DFT results

| formula | symmetry | case | method | remark | result |
|---|---|---|---|---|---|
| CdGaAlSe<sub>2</sub>TeS | P1, no. 1 | - | HSE | - | computed min. direct gap 2.418 eV |
| C6H16I2N2Pd | C2/c | at 4 GPa | HSE | - | computed band gap 2.65 eV |
| Sr<sub>2</sub>W<sub>3</sub>O<sub>8</sub> | C2/m, no. 12 | -1.2% equibiaxial strain in (010) | r²SCAN | - | electronic density of states near the Fermi level (within about 0.4 eV) 0.120 states/eV per atom; E<sub>strained</sub> − E<sub>unstrained</sub> 4.051 meV/atom; ⟨σ<sub>∥</sub>⟩ (tension positive) -3.769 GPa |
| Cs<sub>2</sub>AgBr<sub>7</sub> | I4/mmm, no. 139 | - | PET-OMat-S (machine-learned potential) | - | cell volume per atom 39.6 A^3/atom |
| Cr<sub>3</sub>Au<sub>5</sub> | Cmmm, no. 65 | - | GGA-PBEsol | not the ground state | electronic density of states near the Fermi level (within about 0.2 eV) 0.791 states/eV per atom; spin polarisation of the electronic states near the Fermi level 44.89 %; largest on-site spin moment 3.577 Bohr magnetons |
| InGa5P2Sb4 | P3m1 | +1.5% biaxial strain in the (0001) plane, other dimensions held | HSE | - | computed band gap 0.00 eV |
| Co<sub>3</sub>Ga<sub>2</sub>Al | I4/mmm, no. 139 | ordering with I4/mmm symmetry, 56% of pairs unlike | MS-B86bl | doubtful: it includes the strain energy of another functional's geometry | energy per atom referenced to the P4/mmm atomic arrangement -0.718 meV/atom |
| Ba<sub>2</sub>Au<sub>4</sub>GaGe<sub>3</sub> | P-4m2, no. 115 | - | MACE-MPA-0 (machine-learned potential) | - | lowest optical-branch frequency at the BZ center (negative for an imaginary mode) 29.01 cm⁻¹ |
| Na<sub>4</sub>K<sub>2</sub>I<sub>5</sub>Cl | C2/m, no. 12 | applied [010]–[001] shear of +3.6% | HSE | - | electron effective mass m* 0.32 m_e |
| Hf<sub>2</sub>SnV<sub>2</sub>S<sub>10</sub> | P-3m1, no. 164 | - | rVV10 | - | ΔH<sub>f</sub> -1.11 eV atom⁻¹ |
| CaTeSe<sub>2</sub> | P4mm, no. 99 | - | BEEF-vdW | - | lowest optical-branch frequency at the BZ center (negative for an imaginary mode) 17.37 cm⁻¹ |
| BaGa<sub>2</sub>HfO<sub>6</sub> | R-3, no. 148 | - | MACE-MPA-0+D3(BJ) (machine-learned potential) | - | bulk modulus K 98 GPa |